First-principles data

With ωB97M-V//ωB97X-D3(BJ), we obtain for the gas-phase dissociative ionization e⁻ + GeF4(NMe3) → GeF3(NMe3) + F⁺ + 2 e⁻ (remark: not checked against measurements) a thermodynamic threshold energy at 0 K of 22.68 eV.
Calculations on dissociative electron attachment to gas-phase SiOCl2 yielding SiOCl⁻ + Cl with PBE0-D3(BJ)//ωB97X-D3(BJ) (remark: not checked against measurements) yield a thermodynamic threshold energy at 0 K of 1.24 eV.
With ωB97M-V//ωB97X-D3(BJ), we obtain for the gas-phase electron-impact dissociative ionization e + BrF2 → BrF⁺ + F + 2e (remark: not checked against measurements) a thermodynamic threshold energy at 0 K of 12.85 eV.
With B2GP-PLYP-D3(BJ)//ωB97X-D3(BJ), we obtain for the reaction GaF2I(g) + e⁻ → GaF2(g) + I⁻(g) (remark: not checked against measurements) a thermodynamic threshold energy at 0 K of 0.05 eV.
With CCSD(T)//ωB97X-D3(BJ), we obtain for the gas-phase dissociative ionization e⁻ + Mo(NtBu) → Mo + NtBu⁺ (rearranged) + 2 e⁻ (remark: not checked against measurements; some of this molecule's thresholds have a large triples correction; a ground state's spin is unsure; spin-contaminated) a thermodynamic threshold energy at 0 K of 9.90 eV.
With B2GP-PLYP-D3(BJ)//ωB97X-D3(BJ), we obtain for the gas-phase dissociative electron attachment e⁻ + SiMeBr3 → SiMeBr2⁻ + Br (remark: not checked against measurements) a thermodynamic threshold energy at 0 K of 1.58 eV.
With ωB97M-V//ωB97X-D3(BJ), we obtain for the gas-phase dissociative electron attachment e⁻ + InMe(NH3) → In(NH3)⁻ (as loosely held pieces) + CH3 (remark: not checked against measurements) a thermodynamic threshold energy at 0 K of 2.18 eV.
With B2GP-PLYP-D3(BJ)//ωB97X-D3(BJ), we obtain for the reaction ZrCl3(NSi2H6)(g) + e⁻ → ZrCl3⁻(g) + NSi2H6(g) (remark: not checked against measurements; a ground state's spin is unsure; spin-contaminated) a thermodynamic threshold energy at 0 K of 3.57 eV.
With B2GP-PLYP-D3(BJ)//ωB97X-D3(BJ), we obtain for dissociative electron attachment to gas-phase ReO2(OH) yielding ReO(OH)⁻ + O (remark: not checked against measurements) a thermodynamic threshold energy at 0 K of 5.43 eV.
With r²SCAN-D4//ωB97X-D3(BJ), we obtain for the gas-phase dissociative ionization e⁻ + GaMe2(nBu) → GaMe2⁺ + nBu + 2 e⁻ (remark: not checked against measurements) a thermodynamic threshold energy at 0 K of 8.81 eV.
Calculations on the gas-phase dissociative ionization e⁻ + MoCl4(OEt) → MoCl3(OEt) + Cl⁺ + 2 e⁻ with r²SCAN-D4//ωB97X-D3(BJ) (remark: not checked against measurements) yield a thermodynamic threshold energy at 0 K of 15.65 eV.
With B2GP-PLYP-D3(BJ)//ωB97X-D3(BJ), we obtain for the gas-phase dissociative electron attachment e⁻ + AlBr3(C2H4) → AlBr2(C2H4) + Br⁻ (remark: not checked against measurements) a thermodynamic threshold energy at 0 K of 0.45 eV.
Calculations on dissociative electron attachment to gas-phase SiHBr2 yielding SiBr2⁻ + H with PBE0-D3(BJ)//ωB97X-D3(BJ) (remark: not checked against measurements) yield a thermodynamic threshold energy at 0 K of 0.53 eV.
Calculations on the gas-phase dissociative electron attachment e⁻ + B(SMe)3 → B(SMe)2⁻ + SMe with PBE0-D3(BJ)//ωB97X-D3(BJ) (remark: not checked against measurements) yield a thermodynamic threshold energy at 0 K of 3.29 eV.
With B2GP-PLYP-D3(BJ)//ωB97X-D3(BJ), we obtain for the gas-phase electron-impact dissociative ionization ZrOF2 + e⁻ → O⁺ + ZrF2 + 2e⁻ (remark: not checked against measurements; a ground state's spin is unsure) a thermodynamic threshold energy at 0 K of 21.24 eV.
With B2GP-PLYP-D3(BJ)//ωB97X-D3(BJ), we obtain for the gas-phase dissociative ionization e⁻ + Pt(MeCp) → Pt + MeCp⁺ + 2 e⁻ (remark: not checked against measurements; a ground state's spin is unsure) a thermodynamic threshold energy at 0 K of 10.66 eV.
Calculations on the gas-phase dissociative ionization e⁻ + HfCp(OMe) → HfCp + OCH3⁺ (rearranged) + 2 e⁻ with B2GP-PLYP-D3(BJ)//ωB97X-D3(BJ) (remark: not checked against measurements; spin-contaminated) yield a thermodynamic threshold energy at 0 K of 12.56 eV.
Calculations on the gas-phase ion-pair formation e⁻ + Mo(NtBu)2Me → Mo(NtBu)2⁺ + CH3⁻ + e⁻ with PBE0-D3(BJ)//ωB97X-D3(BJ) (remark: not checked against measurements) yield a thermodynamic threshold energy at 0 K of 9.12 eV.
With CCSD(T)//ωB97X-D3(BJ), we obtain for dissociative electron attachment to gas-phase NbO(NH2)2 yielding Nb(NH2)2⁻ + O (remark: not checked against measurements; some of this molecule's thresholds have a large triples correction; spin-contaminated) a thermodynamic threshold energy at 0 K of 7.45 eV.
With PBE0-D3(BJ)//ωB97X-D3(BJ), we obtain for the reaction CF3CH2CHF2(g) + e⁻ → CF3CH2⁻(g) + CHF2(g) (parent molecule: 1,1,1,3,3-pentafluoropropane) (remark: not checked against measurements) a thermodynamic threshold energy at 0 K of 2.56 eV.
With ωB97M-V//ωB97X-D3(BJ), we obtain for the dissociative (e,2e) reaction of gas-phase PbF yielding Pb⁺ and atomic F (remark: not checked against measurements) a thermodynamic threshold energy at 0 K of 11.05 eV.
With ωB97M-V//ωB97X-D3(BJ), we obtain for the reaction BiI2(g) + e⁻ → BiI(g) + I⁻(g) (remark: not checked against measurements) a thermodynamic threshold energy at 0 K of -1.31 eV.
With B2GP-PLYP-D3(BJ)//ωB97X-D3(BJ), we obtain for the reaction RuCl2(CO)4(g) + e⁻ → RuCl2(CO)3⁻(g) + CO(g) (remark: not checked against measurements) a thermodynamic threshold energy at 0 K of -1.69 eV.
With r²SCAN-D4//ωB97X-D3(BJ), we obtain for the dipolar dissociation (DD) channel e⁻ + MoH2F → H⁻ + [MoHF]⁺ + e⁻ (gas phase) (remark: not checked against measurements) a thermodynamic threshold energy at 0 K of 10.59 eV.
With CCSD(T)//ωB97X-D3(BJ), we obtain for the reaction MoCl2Br2(g) + e⁻ → MoClBr2(g) + Cl⁻(g) (remark: not checked against measurements; some of this molecule's thresholds have a large triples correction) a thermodynamic threshold energy at 0 K of -0.14 eV.
Calculations on the gas-phase dissociative electron attachment e⁻ + SiMe2Br → SiMe2 + Br⁻ with CCSD(T)//ωB97X-D3(BJ) (remark: not checked against measurements) yield a thermodynamic threshold energy at 0 K of -0.24 eV.
Calculations on the gas-phase dissociative electron attachment e⁻ + V(vinyl)Cl3 → VCl3 + C2H3⁻ with CCSD(T)//ωB97X-D3(BJ) (remark: not checked against measurements; some of this molecule's thresholds have a large triples correction) yield a thermodynamic threshold energy at 0 K of 1.66 eV.
Calculations on the gas-phase electron-impact dissociative ionization e + Hf(O)H → HfO⁺ + H + 2e with CCSD(T)//ωB97X-D3(BJ) (remark: not checked against measurements) yield a thermodynamic threshold energy at 0 K of 9.95 eV.
With CCSD(T)//ωB97X-D3(BJ), we obtain for the gas-phase dissociative electron attachment e⁻ + NiCl2(PH3) → NiCl2⁻ + PH3 (remark: not checked against measurements) a thermodynamic threshold energy at 0 K of -2.25 eV.
Calculations on the dipolar dissociation (DD) channel e⁻ + SnBrI → Br⁻ + [SnI]⁺ + e⁻ (gas phase) with CCSD(T)//ωB97X-D3(BJ) (remark: not checked against measurements) yield a thermodynamic threshold energy at 0 K of 6.95 eV.
With ωB97M-V//ωB97X-D3(BJ), we obtain for the gas-phase dissociative electron attachment e⁻ + WCl5(NHMe) → WCl4(NHMe)⁻ + Cl (remark: not checked against measurements; far from the other functionals) a thermodynamic threshold energy at 0 K of -1.26 eV.
Calculations on the reaction FeS2(g) + e⁻ → FeS(g) + S⁻(g) with PBE0-D3(BJ)//ωB97X-D3(BJ) (remark: not checked against measurements; a ground state's spin is unsure) yield a thermodynamic threshold energy at 0 K of 0.80 eV.